* AgIn$_4$Ir (space group I4/mcm): DFT (r2SCAN) mean Bader basin volume (Ir) 22.3 Å³, mean Bader basin volume (Ag) 19.6 Å³, mean Bader basin volume (In) 21.3 Å³
* C$_{12}$H$_8$Cl$_2$N$_2$ (space group P2$_1$/c): hybrid DFT (HSE06) calculated least direct gap 3.13 eV, calculated band gap with spin-orbit coupling 2.75 eV
* IrLa$_3$Mg$_3$Pd$_2$ (space group P-62m): DFT (r2SCAN) states at the Fermi level per eV per atom of its element (La 5d) 1.10, states at the Fermi level per eV per atom of its element (La 4f) 0.13, states at the Fermi level per eV per atom of its element (Ir 5d) 0.38, states at the Fermi level per eV per atom of its element (Pd 4d) 0.098
* B$_2$O$_6$SrZr (space group R-3): DFT (r2SCAN) shear modulus 48.4 GPa, Young's modulus 127 GPa, Poisson ratio 0.31, density 4.02 g/cm³, hydrostatic bulk modulus 102 GPa, universal anisotropy index 2.0
* SbOF3 (space group Imma): r2SCAN+rVV10 field gradient Vzz (Sb) 37.5 ×10²¹ V/m², field gradient's asymmetry (Sb) 0.38, quadrupole coupling size (Sb) 492 MHz, highest NQR line (Sb) 144 MHz, field gradient Vzz (O) -14.5 ×10²¹ V/m², field gradient's asymmetry (O) 0.82
* CoMg$_3$Rh$_2$Sn$_3$ (space group P-62m): DFT (r2SCAN) unscreened plasma energy of free electrons 3.96 eV, least unscreened plasma energy over polarisations 3.90 eV, lowest plasmon 15.79 eV, plasmonic quality −ε1/ε2 at 633 nm 0.36, sunlight absorbed by an opaque piece 41 %, daylight through a 10 nm film 34 %
* O$_2$Tb$_2$Te (space group I4/mmm): DFT (r2SCAN) distance to the next valence band 1.35 eV
* Li2(OH)I (space group Pnma): DFT (r2SCAN) bulk modulus 17 GPa
* Co$_3$TaZn$_2$ (space group Cmmm): DFT (r2SCAN) states at the Fermi level 0.30 per eV per atom
* chalcopyrite AgGaSe$_2$: r2SCAN+rVV10 shifted to the HSE06 gap calculated onset above band gap 0.15 eV, onset of direct absorption at 10 per μm 2.77 eV, direct absorption at 589 nm 4.9 per μm, efficiency of an ideal solar cell 0.5 μm thick by direct absorption 28.1 %
* Ba$_3$BiPd (space group P2$_1$/m): r2SCAN+rVV10 field gradient Vzz (Pd) -2.07 ×10²¹ V/m², field gradient's asymmetry (Pd) 0.35, quadrupole coupling size (Pd) 33.1 MHz, highest NQR line (Pd) 9.70 MHz, field gradient Vzz (Bi) -14.5 ×10²¹ V/m², field gradient's asymmetry (Bi) 0.13
* InPtV$_6$ (space group Pm-3): DFT (r2SCAN) mean Bader basin volume (V) 12.1 Å³, mean Bader basin volume (Pt) 23.3 Å³, mean Bader basin volume (In) 20.7 Å³